First-principles data

Q: What does DFT (r2SCAN) give for a neutral O vacancy in K3NdV2O8 (space group P21/m) (O-rich)?
A: The formation energy is 5.16 eV.

Task: estimate the r2SCANh result for ScAuPb (space group F-43m).
Answer: calculated band gap 0.43 eV

Task: estimate the DFT (r2SCAN) result for rhombohedral La4HfIr3O14 (10-17) (space group R-3m).
Answer: surface energy 1.16 J/m²

Q: What does hybrid DFT (HSE06) give for orthorhombic P4S3I2 (tetraphosphorus trisulfide diiodide) (space group Pnma)?
A: The calculated least direct gap is 2.45 eV.

Q: What does DFT (r2SCAN) give for the neutral Ag vacancy in hexagonal Cs5AgP2 (space group P6_3/mmc) (Ag-rich)?
A: The formation energy is 1.48 eV.

Q: What does DFT (r2SCAN) give for hexagonal CaRe8Ru47 (space group P-6m2)?
A: The energy above competing phases is 54 meV/atom and the states at Fermi level is 0.79 per eV per atom.

Q: What does DFT (r2SCAN) give for chalcopyrite magnesium germanium phosphide?
A: The static permittivity that screens a point charge is 10.6.

Task: estimate the hybrid DFT (HSE06) result for hexagonal Mg3BiN (space group P6_3/mmc).
Answer: calculated band gap 0.09 eV